First-principles data

- Pd2Fe7 (No. 164): EAM (force field) shear modulus (Hill average) 69.38 GPa, Young's modulus (Hill average) 184.7 GPa, elastic constant C11 299.8 GPa, elastic constant C12 135.2 GPa, elastic constant C13 113.2 GPa, elastic constant C33 320.9 GPa